Simulation summary

r²SCAN+rVV10 predicts that the etch step CF4(g) → CF3 (on 1 O and 1 Ti) + F (on 1 Ti) (CF4 breaking its C-F bond) on pristine anatase TiO₂(001) (1.28 nm² surface cell) (remark: not checked against measurements; a higher saddle may lie on the way; the saddle covers only a later part of the step; the saddle covers only part of the step) has a reverse barrier of 4.07 eV.
rev-vdW-DF2//r²SCAN+rVV10 gives the reaction Ga(CH3)3(g) + H* → Ga(CH3)2* + CH4(g) (exchange with a surface group; the molecule's C atom bonds to the surface group's H atom, and the rest of the molecule stays on the surface) at a surface Al atom on H-passivated AlN(0001) (0.75 ML H coverage, 1.00 nm² surface cell) (remark: not checked against measurements; other bonds change too; the product isn't quite the equation's) a reverse barrier (from the adsorbed products) of 1.22 eV.
HSE06-D3(BJ)//r²SCAN+rVV10 gives the reaction CH3* + H* → CH4(g) (recombinative desorption) at two neighbouring atoms of a step's edge (C-CH3 and C-H) on otherwise H-covered 4H-SiC(0001) with bilayer steps (2.62 nm² cell) (remark: r2SCAN+rVV10 missed its lab check on barriers; a higher saddle may lie on the way; a spin crossing wasn't calculated; its electronic state is in doubt; the saddle covers only part of the step) a reverse barrier (from the adsorbed products) of 0.69 eV.
r2SCAN meta-GGA gives Si• with Ge, O and Si back bonds near the interface of HfO₂/SiO₂ on Si₀.₇₅Ge₀.₂₅(001) coherently strained to Si (0.6 Å into the Si0.75Ge0.25 from interface 1, the upper (001) face of Si0.75Ge0.25 against SiO2, total charge 0, reaction: Si-H → bare Si + H on a nearby anion) (remark: one path at one site in one model; the products have a lower arrangement; the same calculation in HSE06 missed its lab check) a reverse barrier of 0.17 eV and a reaction energy (final less initial state) of 3.19 eV.